Calculations on Pt<sub>3</sub>Sn<sub>2</sub>Zn<sub>3</sub> (space group No. 25) ((010) plane strained biaxially by -2%) with PET-MAD-S 1.6 (machine-learned potential) yield a strain energy per atom of 4.220 meV per atom and a mean in-plane stress (negative in compression) of -1.852 GPa.